{"formula": "ZnSeO3", "sg": "Pnma", "case": "O vacancy, site 8d at 0.19 0.08 0.37, in the growth that favours it most", "xc": "r2SCAN with HSE06 band edges", "remark": "further charges may be stable", "formation energy at the VBM for charge state +2 [eV]": -2.12, "formation energy at the VBM for charge state +1 [eV]": -0.52, "formation energy at the VBM for charge state 0 [eV]": 1.50, "formation energy at the VBM for charge state -1 [eV]": 5.27, "formation energy at the VBM for charge state -2 [eV]": 8.13}
{"formula": "orthorhombic LaScO3", "sg": "Pnma", "case": "Mg on La's site", "xc": "r2SCAN with HSE06 band edges", "charge-state transition level (0/-1) referenced to the VBM [eV]": 0.75, "charge-state transition level (0/-1) under the CBM [eV]": 5.10}
{"formula": "CaCu5-type LaCo5", "sg": "P6/mmm", "case": "(10-11) surface, ending in half a plane of Co over Co and LaCo2", "xc": "r2SCAN", "E_vac − EF [eV]": 3.66}
{"formula": "chalcopyrite AgAlSe2", "sg": "#122", "case": "Al-on-Se antisite", "xc": "r2SCAN with HSE06 band edges", "number of singly occupied orbitals in the +3 charge state": 0.00, "number of singly occupied orbitals in the +1 charge state": 0.00, "number of singly occupied orbitals in the 0 charge state": 1, "number of singly occupied orbitals in the -1 charge state": 0.00}